Simulation summary

formula; symmetry; case; functional; remark; result
the reaction Ti(CH3)2Cp2(g) + 2/3 Si3H8(g) → TiSi2(s) + 4 CH3CCH(g) + 8/3 H2(g); -; -; CCSD(T) with measured sublimation enthalpies and rev-vdW-DF2's formation energy of the solid; -; ΔH_rxn(298 K) 4.88 eV
MoC; P-6m2; Zn on C's site; optB86b-vdW on r2SCAN geometries; not checked against measurements; defect formation energy of dissolved Zn, carbon chemical potential from diamond, Zn from its bulk 5.63 eV
(0001) surface of α-Al2O3, hydroxylated with 15.3 bridging OH per nm²; -; reaction O-H* + In(NMe2)3 → O-In(NMe2)2* + HNMe2 (first ligand exchange), lateral cell size 1.37 nm²; HSE06-D3(BJ)//r2SCAN+rVV10; not checked against measurements; "reactant adsorption energy (negative if bound) -2.55 eV; ΔE from infinitely separated reactants to infinitely separated products -1.82 eV; ΔE from infinitely separated reactants to infinitely separated products for the best of the sites tested -1.92 eV; energy change on going from infinitely separated reactants to surface-bound products, before any desorb -2.73 eV; ΔE_des (gaseous product) 0.91 eV"
4H-SiC; -; F interstitial complexed with substitutional B on the C site, 4H polytype, charge -1, spin 1/2, on the quasi-cubic site of C, about Cs symmetry, nucleus: Si with 3 C at 1.87 to 1.90 Å and 1 B at 1.91 Å, 1.91 Å from the atom with the most spin; HSE; "this charge is never the stable one; the isotropic part lacks core polarization"; "²⁹Si principal hyperfine coupling constant (smallest in magnitude) -11.2 MHz; intermediate-magnitude principal value of the ²⁹Si hyperfine tensor -11.8 MHz; largest-magnitude principal value of the ²⁹Si hyperfine tensor -36.2 MHz"